First-principles data

Task: estimate the PET-OMat-S (machine-learned potential) result for BaCa2As2 in P-3m1, no. 164.
Answer: average volume per atom 33.5 Å³ per atom